Computed values

When bis(tert-butylimido)bis(dimethylamido)molybdenum adsorbed on a full inhibitor layer of aniline (bound by aniline + OH* → C6H6N* + H2O; 4.5 per nm²) on a-Al2O3 (7.2 OH/nm²) (cell footprint 1.11 nm²) is calculated with transition-state theory on HSE06-D3(BJ)//r2SCAN+rVV10 (remark: not checked against measurements; crowded by its periodic images; one patch of a glass that a learned potential made; the slab has a lower form; with estimated vibrations), the log10 of the first-order rate constant for molecular desorption in s⁻¹ at 150 °C is 10.6 and the log10 of the first-order rate constant for molecular desorption in s⁻¹ at 250 °C is 12.4.
We ran PBEsol on rescaled r2SCAN geometries on an isolated 1.1 nm thick (100) slab of CoSi (P213) (20-atomic-layer slab, both surfaces Co/Si-terminated and cut 0.87 Å above the next Co/Si layer, ordered H adlayer on the top surface at 5.2 atoms/nm²) (remark: this method missed its lab check on elements' work functions) and found that its WF (avg. of top and bottom faces) is 4.69 eV.